Calculated properties

Compound & Symmetry & Case & Functional & Remark & A$_{iso}$(⁶¹Ni) [MHz] \\
\hline
hexagonal La$_2$O$_3$ & P$\bar{3}$m1 & Ni-on-La substitution (Ni$_{La}$), charge -2, spin 1/2, about C1 symmetry, nucleus: Ni with 3 O at 1.94 to 2.10 Å and 2 La at 3.00 to 3.02 Å, part of the defect and with the most spin & HSE06 hybrid DFT & transition-metal guests' couplings missed their lab check; much of the isotropic part may be the PAW potential's error; the orbital term is left out, and may be large & 56.4 \\
rutile GeO$_2$ & P4$_2$/mnm & Ni-on-Ge substitution (Ni$_{Ge}$), charge -2, spin 1, about D2h symmetry, nucleus: Ni with 6 O at 1.99 to 2.01 Å, part of the defect and with the most spin & PBEsol on HSE06 geometries & transition-metal guests' couplings missed their lab check; much of the isotropic part may be the PAW potential's error; the orbital term is left out, and may be large & 55.7 \\
MgO & - & Ni-on-Mg substitution (Ni$_{Mg}$), charge 0, spin 1, about Oh symmetry, nucleus: Ni with 6 O at 2.11 Å, part of the defect and with the most spin & PBEsol on HSE06 geometries & transition-metal guests' couplings missed their lab check; much of the isotropic part may be the PAW potential's error; the orbital term is left out, and may be large & 58.8 \\
Si & - & Zn at a substitutional site paired with Ni at an interstitial site (Zn$_{Si}$–Ni$_{i}$), charge -1, spin 1/2, about Cs symmetry, nucleus: Ni with 5 Si at 2.30 to 2.34 Å and 1 Zn at 2.38 Å, part of the defect and with the most spin & DD-PBE0 on HSE06 geometries & transition-metal guests' couplings missed their lab check; much of the isotropic part may be the PAW potential's error; the orbital term is left out, and may be large & 35.6 \\